Simulation summary

As$_{2}$LaZn$_{2}$, slab cut parallel to the (10$\bar{1}$1) plane, roughly 10 angstroms thick, using the ordered phase's crystallographic axes / DFT-r2SCAN / electron work function: 3.24 eV